First-principles data

[vdW-DF-C09] InCu4Ca in F-43m, #216: formation energy = -0.19 eV/atom
[HSE06] Ni3ZrB in Pm-3m, #221: formation energy = -0.29 eV/atom
[r²SCAN] Zr4BN3 in Pm-3m, #221: lowest zone-center optical phonon frequency (negative if imaginary) = 202.1 1/cm
[HSE06] IrCuK2H6 in P-3m1, #164, biaxially strained by +1% in the (0001) plane: cell length a = 5.791 Å, c-axis length = 4.994 Å, theoretical density = 3.893 g/cm^3, mean NN distance = 1.957 Å, minimum distance from Ir to its nearest neighbors = 1.682 Å, largest Ir–ligand distance in the first coordination shell = 1.682 Å
[SCAN] Cu4PtBa in P-6m2, #187: formation energy = -0.20 eV/atom
[PBEsol] TaMoAsP in Imm2: formation energy = -0.66 eV/atom
[PET-MAD-S 1.6 (machine-learned potential)] Li2NaCsSe2 in P4mm, #99: volume = 26.5 A^3/atom
[PBEsol] Au4YMg in F-43m, #216: bulk modulus B = 123 GPa
[MACE-MPA-0 (machine-learned potential)] ordered Zn0.75Cd0.25 in Pm-3m, #221: formation energy = 0.08 eV/atom
[LDA] 2H-gold, -1% uniaxial strain parallel to [11-20] (remark: doubtful: the k-mesh, or the interpolation on it, may be too coarse): strain-induced change in total energy = 0.649 meV per atom, uniaxial stress σ (positive in tension) = -1.337 GPa
[DD-r2SCANH] TlHF2 in R-3m, +0.5% uniaxial strain along [0001]: theoretical E_g (direct) = 7.703 eV
[HLE17] Cu2AuPSe4 in I-42m, #121: average electron effective mass = 0.07 mₑ
[r²SCAN] BeCdHgTe3 in Cm: lowest zone-center optical phonon frequency (negative if imaginary) = 28.64 1/cm, mean phonon thermal conductivity κ_ph at a temperature of 300 K = 1.936 W/mK, isotropic average of the lattice thermal conductivity tensor at room temperature in the absence of isotopic disorder = 1.950 W/mK
[PBEsol] Zn3CdSe3Te in Cm, #8: transverse elastic wave velocity in the polycrystal = 1.985 km s⁻¹, elastic-constant Debye temperature T_D = 226.2 K
[PBEsol] Mg4GeSe3S2 in Cm, #8 (remark: without LO-TO splitting): highest phonon wavenumber at q = 0 (without LO–TO splitting) = 266 1/cm
[v2-sregTM] CoAl (cobalt aluminide) in Pmmn, #59: electronic DOS in a window of about ±0.2 eV centered on the Fermi energy = 0.785 states/eV per atom, ⟨v_F⟩ = 2.391 10⁵ m/s, spin polarisation near the Fermi level = -18.64 %, largest local spin magnetic moment μ_spin = 0.230 μ_B